DFT results

When the 24 Zn atoms in InGaZnO4 (amorphous) (non-defective cell, melt-quench realization 8) is calculated with r2SCAN with semicore states (remark: such values missed their lab check; a learned potential made the glass), the site-averaged absolute value of C_Q for ⁶⁷Zn (all Zn sites) is 25.0 MHz, the mean zinc-67 quadrupolar coupling magnitude C_Q for the 19 atoms with 4 oxygen nearest neighbours is 23.8 MHz and the mean zinc-67 quadrupolar coupling magnitude C_Q for the 4 atoms with 5 oxygen nearest neighbours is 22.6 MHz.
When polar orthorhombic (Pca21) ZrO2 with Sc on 6.25% of the cation sites and compensating vacancies on 1.56% of the O sites ((111) film, +2% biaxial strain, Zr30Sc2O63 SQS cell, homogeneous polarization switching via Pbcm with O crossing the cation planes) is calculated with DFT (PBEsol) (remark: the same calculation in r2SCAN+rVV10 missed its lab check; real films switch at far lower fields), the E_c (intrinsic, max. path slope, forward) is 15.7 MV/cm and the homogeneous-switching coercive field from the path's steepest slope, backward is 16.0 MV/cm.
We ran rev-vdW-DF2 on CH3CNHCH* dissociation to CH3CNHC* + H* at the (111) surface of rhodium and found that its length of the breaking C-H bond in the transition state is 1.57 Å, its imaginary frequency of the transition state (magnitude, rigid slab) is 797 1/cm, its transition-state net Bader charge of the adsorbate is -0.16 e and its ΔZPE‡ (forward) is -0.17 eV.
We ran r2SCAN meta-GGA on interstitial Ca in bixbyite In2O3 (Ia-3) (in the lowest form on its migration path) (remark: not checked against measurements) and found that its relaxation volume in charge state +2 with the Fermi level at the valence band maximum is 16.2 Å3 and its Ω_rel for q = +2 with E_F at the conduction-band minimum is 27.0 Å3.
We ran HSE06 hybrid DFT on a vacancy of O next to a vacancy of O in HfSiO4 (I41/amd) (in its lowest form at each charge) (remark: the supercell may bias an open shell's anisotropy; not checked against measurements) and found that its ε(+2/+1) − E_VBM at ΔV/V = -1.5% (hydrostatic) is 3.326 eV, its ε(+2/+1) − E_VBM at ΔV/V = +1.5% (hydrostatic) is 3.463 eV, its Fermi level above E_V at which the stable charge state changes between +2 and +1, with +2% biaxial strain in the (001) plane is 3.480 eV, its defect level E(+2/+1) − E_v in the most stable orientation, uniaxially stressed along [100] to -1% strain is 3.405 eV and its defect level E(+2/+1) − E_v in the most stable orientation, uniaxially stressed along [100] to +1% strain is 3.450 eV.
When the vacancy–H complex (V_{N}–H_{i}) in w-AlN (charge -2, atom: Al with 1 H at 1.63 Å and 3 N at 1.97 to 2.02 Å, 1.6 Å from the defect) is calculated with r2SCAN meta-GGA (remark: the vacancy's electrons may be shared out unevenly), the net Bader charge on Al in the ground state is 2.26 e and the change in Al Bader charge relative to the perfect crystal is -0.14 e.
When a Cl atom (in Cl2Zr; bonded to Zr; one of 2 alike) of reacted ZrCl4 (split into Cl2Zr (on Si) and 2 × Cl (on Si)) on adsorbate-free Si(100) with buckled Si-Si dimers in a p(2×2) arrangement (at a coverage of 0.85/nm²) is calculated with r2SCAN+rVV10 (remark: other products may be lower), the length of the Cl–Zr bond is 2.32 Å and the vertical position with respect to the top non-H surface atom prior to adsorption is 3.3 Å.
We ran DD-r2SCAN on a Mg substitutional on Ga (Mg_{Ga}) in monoclinic Ga2O3 (energetically preferred configuration in each charge state) (remark: not checked against measurements) and found that its relaxation volume in charge state +1 with the Fermi level at the valence band maximum is 5.7 Å3 and its Ω_rel for q = +1 with E_F at the conduction-band minimum is 12.8 Å3.